{"compound": "intermetallic IrZn6", "space_group": "Cmmm", "method": "r²SCAN", "mean Bader basin volume (Ir) [Å³]": 20.8, "mean Bader basin volume (Zn) [Å³]": 13.8}
{"compound": "Cs2NiVS4 (cesium nickel vanadium sulfide)", "space_group": "C2/c", "method": "r²SCAN+rVV10", "mean Bader basin volume (Cs) [Å³]": 36.8, "mean Bader basin volume (Ni) [Å³]": 12.8, "mean Bader basin volume (V) [Å³]": 9.6, "mean Bader basin volume (S) [Å³]": 31.7}
{"compound": "Sr2GeSbTe5", "space_group": "Cmc2_1", "method": "r²SCAN+rVV10", "mean Bader basin volume (Sr) [Å³]": 20.9, "mean Bader basin volume (Ge) [Å³]": 20.9, "mean Bader basin volume (Sb) [Å³]": 25.8, "mean Bader basin volume (Te) [Å³]": 42.1}
{"compound": "intermetallic Ca2LaAl9", "space_group": "R-3m", "method": "r²SCAN", "mean Bader basin volume (Ca) [Å³]": 14.6, "mean Bader basin volume (La) [Å³]": 23.9, "mean Bader basin volume (Al) [Å³]": 21.4}